At the B2GP-PLYP-D3(BJ)//ωB97X-D3(BJ) level, gaseous SiH3Cl (name: chlorosilane) (remark: not checked against measurements; the ion is at best metastable) shows a vertical electron detachment energy of the anion of 1.78 eV.
According to PBE0-D3(BJ)//ωB97X-D3(BJ), gaseous C2HF3 (name: trifluoroethylene) (remark: not checked against measurements; the ion is at best metastable) has a vertical electron detachment energy of the anion of 1.22 eV.